Computed values

LaNiO3 (Pm-3m), face: (1 0 0)
functional: the study of a magnetic slab (r2SCAN)
rise of the most magnetic element's moment at the face: 0.19 μB